Formula & Symmetry & Case & Method & Result \\
\hline
Zr$_2$Pd$_4$ZnAl & P$\bar{3}$m1 & - & r²SCAN & V$_{zz}$ at the Zr nucleus -6.77 ×10²¹ V/m²; EFG asymmetry parameter η at the Zr site 0.00; abs(C$_Q$) for Zr 28.8 MHz; highest-frequency Zr NQR line 8.65 MHz; V$_{zz}$ at the Zn nucleus 6.55 ×10²¹ V/m²; EFG asymmetry parameter η at the Zn site 0.00 \\
La$_2$Pd$_4$BiSb$_3$ & P$\bar{4}$m2 & - & HSE & calculated band gap with SOC 0.00 eV \\
HfF4·3H2O & P21/c & - & r2SCAN+rVV10 shifted to the HSE06 gap & threshold energy for direct absorption of 1 per micrometer 8.32 eV; calculated E$_{onset}$ − E$_g$ 0.06 eV; threshold energy for direct absorption of 10 per micrometer 8.72 eV; coefficient of direct absorption for 589 nm light 0.00 per μm; ideal PCE at 0.5 μm absorber thickness (direct transitions only) 0.0 % \\
LiVOF4 & P21/c & - & r²SCAN & band gap E$_g$ neglecting spin-orbit coupling (r2SCAN) 3.72 eV \\
C$_3$H$_5$F$_5$N$_2$Ti & P$\bar{1}$ & - & r2SCAN+rVV10 & number of electrons in occupied 1s states per H atom 0.6; centre of gravity of the occupied H 1s states with respect to the top of the valence band -7.15 eV; number of electrons in occupied 2p states per F atom 5.5; centre of gravity of the occupied F 2p states with respect to the top of the valence band -3.92 eV \\
NaEuCu$_2$F$_8$ & I422 & 151Eu Mössbauer spectrum & r²SCAN & δ(Eu) relative to EuF$_3$ 1.4 mm/s \\
Na$_2$Al$_2$SnO$_6$ & P$\bar{3}$1m & - & r2SCAN shifted to the HSE06 gap & ordinary refractive index at 589 nm 1.72; refractive index along the c axis at 589 nm 1.65 \\
Rh8Ir2Pt & C2/m & - & r²SCAN & L* 92; redness (a*) -1; b* coordinate in CIELAB colour space 3; CIELAB chroma 3 \\
Pd$_5$AgBi$_2$ & I4/mmm & - & r²SCAN & number of electrons in occupied 6p states per Bi atom 3.0; normalized first moment of the occupied Bi 6p projected density of states about E$_F$ -4.02 eV \\
La7RhPt4 & Cm & - & r²SCAN & ω$_p$ 2.32 eV; v$_F$,rms 2.96 ×10⁵ m/s; bulk resistivity × electron mean free path 28.7 ×10⁻¹⁶ Ω m²; minimum unscreened plasma frequency 2.12 eV; maximum plasma energy ħω_p 2.55 eV; resistivity scaling figure of merit ρλ for the best axis 24.7 ×10⁻¹⁶ Ω m² \\
IrIn$_3$F & Cmmm & - & HSE & calculated band gap 0.00 eV \\
Ca$_8$IrSn$_2$ & C2/m & - & r²SCAN & ω$_p$ 1.74 eV; v$_F$,rms 2.67 ×10⁵ m/s; bulk resistivity × electron mean free path 50.3 ×10⁻¹⁶ Ω m²; minimum unscreened plasma frequency 1.18 eV; maximum plasma energy ħω_p 2.18 eV; resistivity scaling figure of merit ρλ for the best axis 37.8 ×10⁻¹⁶ Ω m² \\
Pb$_3$SnTe$_4$ & Pmn2$_1$ & - & r2SCAN+rVV10 shifted to the HSE06 gap & a-axis refractive index at 589 nm 3.64; refractive index along the b axis at 589 nm 4.20; refractive index along the c axis at 589 nm 5.98 \\
ZrRh$_2$Au & P4/mmm & - & r²SCAN & number of electrons in occupied 4d states per Zr atom 2.9; normalized first moment of the occupied Zr 4d projected density of states about E$_F$ -2.99 eV; number of electrons in occupied 4d states per Rh atom 8.4; normalized first moment of the occupied Rh 4d projected density of states about E$_F$ -2.28 eV; number of electrons in occupied 5d states per Au atom 9.5; normalized first moment of the occupied Au 5d projected density of states about E$_F$ -5.13 eV \\
Ti3AtCl7 & Cm & - & r2SCAN+U+rVV10 & V$_{zz}$ at the At nucleus 28.0 ×10²¹ V/m²; EFG asymmetry parameter η at the At site 0.11 \\
RbCo$_2$MnBr$_8$ & R$\bar{3}$ & - & r2SCAN+U+rVV10 & Co atomic magnetic moment μ(Co) 2.61 Bohr magnetons; Mn atomic magnetic moment μ(Mn) -4.34 Bohr magnetons \\
Ti$_2$NiGa$_2$ & P4/mbm & - & r²SCAN & Re ε$_r$ at 633 nm wavelength 1.7; optical dielectric constant (imaginary part, 633 nm) 29 \\
LaAuAs & Cm & - & HSE & calculated band gap with SOC 0.00 eV \\
Ba$_3$Sb$_2$S$_7$ & C2/c & - & r2SCAN+rVV10 shifted to the HSE06 gap & refractive index n (λ → ∞) 2.37; high-frequency dielectric constant 5.61; n at 589 nm 2.52; zero-frequency electronic birefringence Δn(0) 0.064; birefringence value (Δn) at λ = 589 nm 0.081; Abbe's number 9.9 \\
MgPt$_7$Si$_2$ & I4/mmm & - & r²SCAN & L* 82; redness (a*) -3; b* coordinate in CIELAB colour space 3; CIELAB chroma 4 \\
Ca$_6$SbAs$_3$ & Cmc2$_1$ & - & r2SCAN+rVV10 & energy offset between the first and second valence bands 0.00 eV \\
TlSrF5 & C2/c & - & r2SCAN shifted to the HSE06 gap & threshold energy for direct absorption of 1 per micrometer 5.03 eV; calculated E$_{onset}$ − E$_g$ 0.09 eV; threshold energy for direct absorption of 10 per micrometer 5.57 eV; coefficient of direct absorption for 589 nm light 0.00 per μm; ideal PCE at 0.5 μm absorber thickness (direct transitions only) 0.0 % \\
MgPd$_6$Au & P4/mmm & - & r²SCAN & E$_{form}$ -0.27 eV/atom \\
Fe$_3$CoPt$_{12}$ & P4/mmm & - & r²SCAN & magnetic moment 0.00 Bohr magnetons per atom \\